First-principles data

According to LDA, ErRhIn [P-62m] has a density of 10.95 g/cm³, an energy above competing phases of 0 meV/atom and a states at Fermi level of 0.60 per eV per atom.
According to the study of doping limits (r2SCAN, against HSE06's band edges), RuSi2 [Cmce] has a n-type doping limit below the conduction-band bottom of 0.13 eV and a p-type doping limit above the valence-band top of -0.69 eV.
At the r2SCAN level, Ir$_{5}$Cr [No. 12] shows a formation energy of -0.1 eV per atom.
According to r2SCAN+rVV10, the (203) surface of CS2 [Cmce] has a surface energy of 0.1 J/m².
At the r2SCAN level, BiMg$_{2}$O$_{6}$As [No. 63] shows a density of 5.44 g/cm³, an energy above competing phases of 12 meV/atom and a cohesive energy of 4.64 eV/atom.
At the r2SCAN level, a (01$\bar{1}$2)-oriented HfSc$_{16}$Bi$_{15}$S$_{48}$ surface [No. 146] shows a surface energy of 0.4 J/m².
According to r2SCAN, a ($\bar{1}$32)-oriented Pd$_{13}$B$_{2}$ surface [No. 2] has a surface energy of 1.8 J/m².
According to r2SCAN+rVV10, Al$_{2}$LaSi$_{2}$ [No. 164] has an elongation of the equilibrium shape of 1, a flatness of the equilibrium shape of 1.026, a mean surface energy of the equilibrium shape of 1.01 J/m², a formation energy of a 5 nm particle of -0.282 eV per atom and a sphericity of the equilibrium shape of 0.92.
At the r2SCAN level, the (010) surface of Ba8AgTa7O16N8 [P4mm] shows a surface energy of 1.0 J/m².
According to r2SCAN, BiPd$_{6}$Mn [No. 225] has a formation energy of -0.3 eV per atom.
According to r2SCAN+rVV10, K4Hf5O12 [P-3m1] has a bulk modulus of 150 GPa.
At the r2SCAN level, a (100)-oriented MgLi$_{2}$F$_{4}$ surface [No. 91] shows a surface energy of 0.6 J/m².